Computed values

Calculations on N on the Al site in wurtzite aluminium nitride (space group No. 186) (charge -3, spin 1/2, about C1 symmetry, nucleus: Al with 4 N at 1.81 to 1.90 Å, 2.89 Å from the atom with the most spin) with PBEsol on HSE06 geometries (remark: the isotropic part lacks core polarization) yield an isotropic hyperfine parameter a for ²⁷Al of -14.1 MHz and a ²⁷Al dipolar hyperfine coupling b (A∥ = a_iso + 2b) of 1.25 MHz.
With PBEsol on HSE06 geometries, we obtain for a Sb-for-Al substitution in corundum (aluminum(III) oxide) (charge -1, spin 1/2, about C3 symmetry, nucleus: Al with 6 O at 1.85 to 2.00 Å, 4.63 Å from the atom with the most spin, mean of 3 alike) (remark: the isotropic part lacks core polarization) an isotropic hyperfine parameter a for ²⁷Al of 8.49 MHz and a ²⁷Al dipolar hyperfine coupling b (A∥ = a_iso + 2b) of 0.60 MHz.